AuGeSc in P6̄2m by DFT-r2SCAN -> g(E_F) 0.17 per eV per atom
CeHf₇O₁₆ in P1 by DFT-r2SCAN -> electron density-of-states effective mass 38 m₀, effective density of states in the conduction band at 300 K 5.9e+21 cm^-3, splitting between the lowest and second-lowest conduction bands 0.08 eV, hole effective mass m_p* 2.7 m₀, valence band DOS mass 2.9 m₀, valence-band effective DOS at 300 K 1.2e+20 cm^-3
MgO₄Se in Cmce by DFT-r2SCAN -> E_above_hull 59 meV/atom, cohesive energy E_c 4.11 eV atom⁻¹, D_calc 3.96 g/cm^3
Pt₄Sc₃ in R3̄ by DFT-r2SCAN (remark: metallic, and in good metals electrons carry most of the heat) -> Pugh's ratio B/G 4.55, longitudinal acoustic velocity 3.90 km/s, S-wave velocity V_S 1.61 km/s, v_m 1.82 km/s, Debye temperature T_D 209 K, minimal lattice thermal conductivity (k_min) 0.59 W/m-K
BaI₆Sr₂ in C2/m by DFT-HSE06 -> calculated direct band gap 4.54 eV, calculated electronic band gap E_g with SOC included 4.18 eV, calculated lowest direct energy gap with spin–orbit effects 4.28 eV
PtSnTa₆ in Pm3̄ by DFT-r2SCAN -> shear modulus 81.5 GPa, Young modulus 217 GPa, lateral contraction ratio ν 0.33, D_calc 16.3 g/cm^3, modulus of hydrostatic compression 212 GPa, universal anisotropy factor A_U 0.69
AlIrMgPd in F4̄3m by DFT-r2SCAN -> reflectivity at 450 nm 46 %, reflectivity at 550 nm 56 %, reflectivity at 633 nm 64 %, reflectivity at 650 nm 65 %
RbCa(CO3)2 in C2/c by DFT-r2SCAN -> ΔE_f -1.95 eV atom⁻¹
FeNaO₃Yb in C2/m by r2SCAN+U -> g(E_F) 0.35 per eV per atom
CeCo₂P₂ in I4/mmm by DFT-r2SCAN -> shear modulus 109 GPa, Young modulus 258 GPa, lateral contraction ratio ν 0.19, D_calc 7.42 g/cm^3, modulus of hydrostatic compression 136 GPa, universal anisotropy factor A_U 0.29
Ag₂Cu₂La₃ in C2/m by DFT-r2SCAN -> C44 19.6 GPa, C55 16.8 GPa, C66 10.3 GPa, C15 1.1 GPa, C25 3.8 GPa, C35 6.8 GPa
Au₃C₃Ta₄V₂ in C2/c by DFT-r2SCAN -> EFG V_zz (V) 1.33 ×10²¹ V/m², V-site field-gradient asymmetry parameter 0.19, V quadrupolar coupling magnitude 1.67 MHz, maximum vanadium nuclear quadrupole resonance (NQR) frequency 0.357 MHz
KNaSnF6 in P312, 119Sn Mössbauer spectrum by DFT-r2SCAN -> Sn isomer shift relative to CaSnO₃ or SnO₂ -0.26 mm/s, tin quadrupole splitting Δ -0.19 mm/s, EFG V_zz (Sn) 2.33 ×10²¹ V/m², Sn-site field-gradient asymmetry parameter 0.00
Br₆LaNaRb₂ in P2₁/c by DFT-r2SCAN -> band gap E_g neglecting spin-orbit coupling (r2SCAN) 4.65 eV
LaRuZn2 in Pnma by DFT-r2SCAN -> shear modulus 27.1 GPa, Young modulus 73.7 GPa, lateral contraction ratio ν 0.36, D_calc 7.87 g/cm^3, modulus of hydrostatic compression 84.9 GPa, universal anisotropy factor A_U 0.95
Ba₃Ga₂Ge₃ in Cmcm by DFT-r2SCAN -> Im ε_inter at ħω = 3 eV 18, Im ε_inter at ħω = 5 eV 6.0